{"formula": "CH2CHCCH(a) → CHCHCCH(a) + H(a) on the Ru(10-11) facet", "xc": "harmonic transition-state theory on r2SCAN+rVV10//rev-vdW-DF2", "remark": "the same calculation in rev-vdW-DF2 missed its lab check on barriers", "base-10 logarithm of the forward reaction rate constant in s⁻¹ at 200 °C": 11.2, "base-10 logarithm of the forward reaction rate constant in s⁻¹ at 300 °C": 11.5, "base-10 logarithm of the forward reaction rate constant in s⁻¹ at 400 °C": 11.8, "log10 of the reverse rate constant in s⁻¹ at 300 °C, per site at unit coverages": 6.4, "reactive sticking coefficient at 300 °C (log10)": 0.0}
{"formula": "reaction Mo(EtCp)* → Mo(cyclo[C(CH2CH2)CHCHCHCH])* + H* on Mo(110)", "xc": "harmonic transition-state theory on optB88-vdW//rev-vdW-DF2", "remark": "the same calculation in rev-vdW-DF2 missed its lab check on barriers", "base-10 logarithm of the forward reaction rate constant in s⁻¹ at 200 °C": 5.8, "base-10 logarithm of the forward reaction rate constant in s⁻¹ at 300 °C": 7.0, "base-10 logarithm of the forward reaction rate constant in s⁻¹ at 400 °C": 7.8, "log10 of the reverse rate constant in s⁻¹ at 300 °C, per site at unit coverages": 3.8}